{"formula": "tungsten disilicide", "sg": "#139", "case": "isolated [100] wire in vacuum, 0.46 nm in diameter,, 4 atoms per repeat, as W2Si2, 300 K, current along the wire", "xc": "RPBE on rescaled r2SCAN geometries", "remark": "not checked against measurements; the relaxation wasn't fully converged; functionals differ widely on its moments", "ballistic conductance (Fermi level shifted by -0.2 eV) [G₀]": 3.64, "ballistic conductance (Fermi level shifted by -0.1 eV) [G₀]": 3.48, "ballistic conductance (Fermi level shifted by +0.1 eV) [G₀]": 3.98, "ballistic conductance (Fermi level shifted by +0.2 eV) [G₀]": 3.83}
{"formula": "tungsten", "sg": "#229", "case": "isolated [110] wire in vacuum, 0.43 nm in diameter,, 4 atoms per repeat, 300 K, current along the wire", "xc": "PBEsol on rescaled r2SCAN geometries", "remark": "not checked against measurements", "ballistic conductance (Fermi level shifted by -0.2 eV) [G₀]": 3.02, "ballistic conductance (Fermi level shifted by -0.1 eV) [G₀]": 3.00, "ballistic conductance (Fermi level shifted by +0.1 eV) [G₀]": 3.53, "ballistic conductance (Fermi level shifted by +0.2 eV) [G₀]": 4.02}
{"formula": "Ta", "sg": "Im-3m", "case": "free-standing 0.65 nm diameter [100] nanowire, 6 atoms per repeat, 300 K, current along the wire", "xc": "r²SCAN", "remark": "not checked against measurements", "ballistic conductance (Fermi level shifted by -0.2 eV) [G₀]": 6.12, "ballistic conductance (Fermi level shifted by -0.1 eV) [G₀]": 7.35, "ballistic conductance (Fermi level shifted by +0.1 eV) [G₀]": 7.61, "ballistic conductance (Fermi level shifted by +0.2 eV) [G₀]": 7.94}
{"formula": "silver", "sg": "#225", "case": "isolated [110] wire in vacuum, 1.51 nm in diameter,, 30 atoms per repeat, 300 K, current along the wire", "xc": "PBEsol on rescaled r2SCAN geometries", "remark": "not checked against measurements", "ballistic conductance [G₀]": 21.7, "ballistic conductance per cross-sectional area [×10¹⁵ S/m²]": 0.967, "ratio to the bulk's ballistic conductance per area": 1.05, "ratio to the bulk's conductivity (at the same constant relaxation time)": 0.908}
{"formula": "platinum", "sg": "#225", "case": "isolated [111] wire in vacuum, 0.93 nm in diameter,, 31 atoms per repeat, 300 K, current along the wire", "xc": "PBEsol + non-self-consistent spin-orbit coupling", "remark": "not checked against measurements", "ballistic conductance (Fermi level shifted by -0.2 eV) [G₀]": 4.38, "ballistic conductance (Fermi level shifted by -0.1 eV) [G₀]": 5.18, "ballistic conductance (Fermi level shifted by +0.1 eV) [G₀]": 6.38, "ballistic conductance (Fermi level shifted by +0.2 eV) [G₀]": 5.07}
{"formula": "titanium aluminide", "sg": "#123", "case": "isolated [110] wire in vacuum, 0.47 nm in diameter,, indices of the four-atom cell, 3 atoms per repeat, as Al2Ti, 300 K, current along the wire", "xc": "PBEsol on rescaled r2SCAN geometries", "remark": "not checked against measurements; the relaxation wasn't fully converged", "ballistic conductance (Fermi level shifted by -0.2 eV) [G₀]": 2.88, "ballistic conductance (Fermi level shifted by -0.1 eV) [G₀]": 2.89, "ballistic conductance (Fermi level shifted by +0.1 eV) [G₀]": 3.53, "ballistic conductance (Fermi level shifted by +0.2 eV) [G₀]": 3.11}
{"formula": "Al3Sc", "sg": "Pm-3m", "case": "free-standing 0.55 nm diameter [110] nanowire, 8 atoms per repeat, as Al6Sc2, 300 K, current along the wire", "xc": "r²SCAN", "remark": "not checked against measurements; another spin state competes", "ballistic conductance (Fermi level shifted by -0.2 eV) [G₀]": 3.00, "ballistic conductance (Fermi level shifted by -0.1 eV) [G₀]": 3.01, "ballistic conductance (Fermi level shifted by +0.1 eV) [G₀]": 4.66, "ballistic conductance (Fermi level shifted by +0.2 eV) [G₀]": 3.42}
{"formula": "Co", "sg": "Fm-3m", "case": "free-standing 0.59 nm diameter [100] nanowire, 9 atoms per repeat, 300 K, current along the wire", "xc": "RPBE on rescaled PBEsol geometries", "remark": "not checked against measurements", "ballistic conductance (Fermi level shifted by -0.2 eV) [G₀]": 5.92, "ballistic conductance (Fermi level shifted by -0.1 eV) [G₀]": 5.96, "ballistic conductance (Fermi level shifted by +0.1 eV) [G₀]": 7.41, "ballistic conductance (Fermi level shifted by +0.2 eV) [G₀]": 7.94}
{"formula": "rhodium silicide", "sg": "#62", "case": "isolated [010] wire in vacuum, 0.75 nm in diameter,, 10 atoms per repeat, as Rh5Si5, 300 K, current along the wire", "xc": "RPBE on rescaled r2SCAN geometries", "remark": "not checked against measurements; functionals differ widely on its moments; its moments gain little, and may vanish with more k-points", "ballistic conductance [G₀]": 3.84, "ballistic conductance per cross-sectional area [×10¹⁵ S/m²]": 0.659, "ratio to the bulk's ballistic conductance per area": 1.80, "ratio to the bulk's conductivity (at the same constant relaxation time)": 1.24}
{"formula": "IrAl", "sg": "Pm-3m", "case": "free-standing 0.8 nm diameter [110] nanowire, 16 atoms per repeat, as Al8Ir8, 300 K, current along the wire", "xc": "PBEsol on rescaled r2SCAN geometries", "remark": "not checked against measurements", "ballistic conductance (Fermi level shifted by -0.2 eV) [G₀]": 4.10, "ballistic conductance (Fermi level shifted by -0.1 eV) [G₀]": 4.01, "ballistic conductance (Fermi level shifted by +0.1 eV) [G₀]": 5.04, "ballistic conductance (Fermi level shifted by +0.2 eV) [G₀]": 5.85}
{"formula": "nickel monoaluminide", "sg": "#221", "case": "isolated [100] wire in vacuum, 0.79 nm in diameter,, 12 atoms per repeat, as Al6Ni6, 300 K, current along the wire", "xc": "r²SCAN", "remark": "not checked against measurements; magnetic here, unlike the bulk, perhaps spuriously; functionals differ widely on its moments; its moments gain little, and may vanish with more k-points", "ballistic conductance [G₀]": 6.45, "ballistic conductance per cross-sectional area [×10¹⁵ S/m²]": 1.02, "ratio to the bulk's ballistic conductance per area": 1.03, "ratio to the bulk's conductivity (at the same constant relaxation time)": 0.666, "share of the ballistic conductance in the majority spin channel [%]": 62}
{"formula": "copper", "sg": "#225", "case": "isolated [100] wire in vacuum, 1.68 nm in diameter,, 69 atoms per repeat, 300 K, current along the wire", "xc": "r²SCAN", "remark": "not checked against measurements; the k-mesh may miscount a channel", "ballistic conductance (Fermi level shifted by -0.2 eV) [G₀]": 27.1, "ballistic conductance (Fermi level shifted by -0.1 eV) [G₀]": 26.4, "ballistic conductance (Fermi level shifted by +0.1 eV) [G₀]": 27.3, "ballistic conductance (Fermi level shifted by +0.2 eV) [G₀]": 28.8}
{"formula": "PtAl", "sg": "#198", "case": "isolated [110] wire in vacuum, 0.8 nm in diameter,, 24 atoms per repeat, as Al12Pt12, 300 K, current along the wire", "xc": "PBEsol on rescaled r2SCAN geometries", "remark": "not checked against measurements", "ballistic conductance (Fermi level shifted by -0.2 eV) [G₀]": 3.32, "ballistic conductance (Fermi level shifted by -0.1 eV) [G₀]": 2.54, "ballistic conductance (Fermi level shifted by +0.1 eV) [G₀]": 2.32, "ballistic conductance (Fermi level shifted by +0.2 eV) [G₀]": 2.55}